compound; space group; method; mean Bader basin volume (Y) [Å³]; mean Bader basin volume (Hf) [Å³]; mean Bader basin volume (Ga) [Å³]
YHf2Ga4; I4/mmm; r2SCAN meta-GGA; 16.5; 16.8; 21.4